compound & space group & functional & distance to the next valence band [eV] \\
\hline
Lu2Zr2O7 & C2/m & DFT-r2SCAN & 0.19 \\
C₁₅H₁₂ClNO₂ & C2 & r2SCAN+rVV10 & 0.04 \\
ordered MgTe₀.₅S₀.₅ & R3m & r2SCAN+rVV10 & 0.00 \\
Ac₃CrN₅ & I4/mcm & DFT-r2SCAN & 0.00 \\
C₁₂H₁₈N₆O & C2/c & r2SCAN+rVV10 & 0.04 \\
Rb3Tl3SnO8 & R-3m & DFT-r2SCAN & 0.03 \\
Be₂Si₂AsP₃ & C2 & DFT-r2SCAN & 0.00 \\
MgGeO₃ & Pmma & DFT-r2SCAN & 0.61 \\
Rb5ErHfMo6O24 & R-3c & DFT-r2SCAN & 0.00 \\
PbZnCl₄ & I4₁/amd & r2SCAN+rVV10 & 0.00 \\
SrRh₂O₄ & Pmmn & DFT-r2SCAN & 0.00 \\
Ga₂Te₅ & I4/m & r2SCAN+rVV10 & 0.26 \\
AgInTeSe & I2₁2₁2₁ & r2SCAN+rVV10 & 0.01 \\
Ba₂OAtF & C2/m & r2SCAN+rVV10 & 0.03 \\
GaSiAsSe & P3m1 & r2SCAN+rVV10 & 1.17 \\
arsenopyrite-type RhP₂ & P2₁/c & DFT-r2SCAN & 0.00 \\
Sr₂AuP & R3m & r2SCAN+rVV10 & 0.00 \\
C₁₂H₁₈N₂O₂ & C2/c & r2SCAN+rVV10 & 0.00 \\
Li₂Pt(OH)₆ & P3̄ & r2SCAN+rVV10 & 0.17 \\
LiTl₂PaSe₄ & P2/m & r2SCAN+rVV10 & 0.51 \\
Ag₄ZrSe₄ & I4̄2m & r2SCAN+rVV10 & 0.02 \\
C₆H₁₂Cl₄N₂O₂Sn & P1̄ & r2SCAN+rVV10 & 0.01 \\
K₂Sc₂TeS₆ & C2/m & r2SCAN+rVV10 & 0.59 \\
Ca₂ZnMoO₆ & P2₁/c & DFT-r2SCAN & 0.00 \\
Li4Ca2ThAs4 & Immm & DFT-r2SCAN & 0.42 \\
LaAuO & R3̄m & DFT-r2SCAN & 1.96 \\
C₈H₁₅Cl₃N₂O₄ & P2₁ & r2SCAN+rVV10 & 0.00 \\
MgAuF₅ & P1̄ & DFT-r2SCAN & 0.19 \\
C2H7NO3S & P21/c & r2SCAN+rVV10 & 0.00 \\
AgPO₂F₂ & C2/c & DFT-r2SCAN & 0.09 \\
C₃₂H₃₆Br₂N₄ & P1̄ & r2SCAN+rVV10 & 0.14 \\
AuGa₅Te₈ & C2 & r2SCAN+rVV10 & 0.04 \\